[r2SCAN] (110) Ru2 W1 Zn1 surface (Fm-3m): vacuum work function = 4.83 eV
[r2SCAN] (114) Al1 Au3 Cu4 surface (Immm): vacuum work function = 4.91 eV